r2SCAN predicts that Zr2Ti3C4N in Immm, #71 has a mean distance from Zr to its 6 nearest neighbours of 2.258 Å. SCAN+rVV10 predicts that the Y3Al(111) surface in Pm-3m, #221 (8.2 Å thick film) has a work function of 3.60 eV. PET-OMAD-S (machine-learned potential) gives In2GaTe2Se in Imm2, #44 a bulk modulus of 49 GPa. r2SCAN predicts that the lead selenide(11-20) surface in P6_3/mmc, #194 (8.4 Å thick film) has an electron affinity of 3.61 eV. Measurements on PbSe (Fm-3m) find an electron affinity of 4.2 eV. rVV10 gives a two-dimensional structure of ordered CrTeBr0.5I0.5 in Pmm2, #25 (number of layers: 2) a cleavage energy of 0.37 J/m². HISS predicts that the YIr2P2(100) surface in P4/nmm, #129 (4.1 Å thick film) has a density of states within about 0.2 eV of the Fermi level of 0.439 states/eV per atom. r²SCAN+rVV10 gives Mg2AgGaSe4 in I-42m a mean electron mass of 0.17 electron masses. r²SCAN+SOC predicts that a neutral Ti-site vacancy in Sr2TiTaO6 in Fm-3m, #225 (40 atoms per supercell, pure elements as reference) has a defect formation energy of 4.95 eV. r2SCAN gives the Ba2Sr2Zn(001) surface in I4/mmm, #139 (13.4 Å thick film) a work function of 2.72 eV. PET-OMat-S (machine-learned potential) gives a neutral Au antisite on the Ge site in La2AuGe in P2_1/m, #11 (32 atoms per supercell, pure elements as reference) a defect formation energy of 0.12 eV. PBEsol gives a neutral La-site vacancy (site 2 of 2) in SrLaO in P-1, #2 (simulation box of 36 atoms) a density of states within about 0.4 eV of the Fermi level of 0.926 states/eV per atom. OFR2 gives the Mg2Au3Bi(101) surface in P4/mmm, #123 (15.8 Å thick film) a density of states within about 0.2 eV of the Fermi level of 0.391 states/eV per atom. optB86b-vdW gives the Cd2P3I(010) surface in C2/c, #15 (4.6 Å thick film) (remark: doubtful: it includes the strain energy of another functional's geometry) a surface energy of 0.83 J/m². r2SCAN gives La2Ru2GeSi in P4mm a bulk modulus of 71 GPa. r²SCAN+D4 gives a Te substitutional on Cl (site 1 of 2) in Cs4AuHCl2 in P2/m, #10 (1 of 8 replaced) a substitution energy of 3.38 eV. AM05 gives a neutral Ti-site vacancy in Ti2Pt9Zn in P4/mmm, #123 (simulation box of 24 atoms) a density of states within about 0.4 eV of the Fermi level of 0.710 states/eV per atom. B3LYP predicts that Ir substituting for Co in Mg2CoH5 in P4/nmm (1 in 8) has a calculated widest gap near the Fermi level of 1.734 eV and a calculated gap between filled and empty levels of 1.734 eV. Measurements on undoped Mg2CoH5 (P4/nmm) find a band gap of 2.0 eV (empty Mg p-states to valence band edge, X-ray absorption and emission). SevenNet-0 (machine-learned potential) gives Al3VO6 in Cm a volume of 9.6 Å³ per atom. r2SCAN gives Ti2TaSi6 in C222, #21 an elastic Debye temperature of 676.5 K. HSE06 gives the BaIr(11-20) surface in R-3m, #166 (8.7 Å thick film) a density of states within about 0.2 eV of the Fermi level of 0.314 states/eV per atom, a spin polarisation near the Fermi level of -29.22 % and a largest spin moment on one atom of 0.552 μB. PBEsol predicts that SrScCuTe3 in P2_1/m, #11 has a volume of 27.7 Å³ per atom. OFR2 gives the WTiO4(110) surface in I4_1md, #109 (11.9 Å thick film) a density of states within about 0.2 eV of the Fermi level of 0.456 states/eV per atom. BEEF-vdW gives the ordered Mg0.2Cd0.8Se0.4Te0.6(11-20) surface in R3m, #160 (8.9 Å thick film) (remark: doubtful: it includes the strain energy of another functional's geometry) a surface energy of 0.27 J/m². PBEsol predicts that Ti4CuSi4 in C2/m has a density of states within about 0.2 eV of the Fermi level of 0.502 states/eV per atom, a shear modulus (Hill average) of 98.10 GPa, a Young's modulus (Hill average) of 243.6 GPa, a Poisson's ratio (Hill average) of 0.241, a longitudinal speed of sound in a polycrystal of 7.780 km/s and a transverse speed of sound in a polycrystal of 4.543 km/s. PBEsol predicts that Hf substituting for Y in YZr4Ru5 in P4/mmm (1 in 4) has a density of states within about 0.4 eV of the Fermi level of 0.325 states/eV per atom. r²SCAN-L predicts that Ti3SnC in Pm-3m, #221 has a density of states within about 0.4 eV of the Fermi level of 1.180 states/eV per atom. PET-OMat-S (machine-learned potential) gives Fe8Pt in I4/mmm, #139 a lowest optical phonon at the zone centre (negative if imaginary) of 95.70 cm⁻¹. HSE06 gives Ir substituting for Ru in W2RuNi in P4/mmm (1 in 8) a density of states within about 0.4 eV of the Fermi level of 0.402 states/eV per atom. r2SCAN gives a neutral Sn antisite on the In site (6-fold site) in ordered Sn0.5Ge0.5In2Se4 in R3m, #160 (simulation box of 28 atoms) a density of states within about 0.4 eV of the Fermi level of 0.239 states/eV per atom. HSE06 predicts that Al substituting for Ti in a sheet of ZrTi3Se8 (1 in 9) has a calculated widest gap near the Fermi level of 0.353 eV and a calculated gap between filled and empty levels of 0.000 eV. r2SCAN predicts that neutral N in an interstitial position in PdAl5 in I4/mcm, #140 (simulation box of 48 atoms) has a largest shift of a host atom of 0.215 Å. PET-OMat-S (machine-learned potential) gives Au6CuAl2 in Fmmm a bulk modulus of 122 GPa.